DFT results

silicon (Fd-3m), Bi substituting for Si at an undissociated 60° dislocation, Burgers vector 1/2⟨110⟩, line along ⟨110⟩, glide plane (111), core structure: glide set, with a 5/7 ring and its core atoms paired along the line, one defect per 15.4 Å of line
functional: r²SCAN
remark: this method missed its lab check; the clean dislocation would itself be charged
defect–dislocation interaction energy at defect charge q = +1, with attraction counted as positive: 0.80 eV